DD-r2SCAN + one-dimensional multiphonon theory with HSE06 coupling gives Cr on Hf's site in HfZrO4 (space group Pc) (net spin 2 μB at charge 0 and 3 μB at charge -1) (remark: the host also self-traps holes; near or past the s-wave limit, so it only shows fast capture; depends on where the coupling is taken; such values missed their lab check badly, and real capture can be far faster) a σp(T = 300 K) for direct multiphonon capture of a hole at a defect of charge -1 of 7.7e-15 cm².
rev-vdW-DF2 gives diffusion of the interstitial H along the coincidence interface of tetragonal MoSi2(110) with two sheets of graphene (matched at 4:13 surface cells, rotated by 13.9°, graphene strained by 2.1% and 1.8%) (remark: the same calculation in r2SCAN missed its lab check; an idealized interface) an E_segr vs the same defect in bulk MoSi2 (<0 = bound) of -1.18 eV.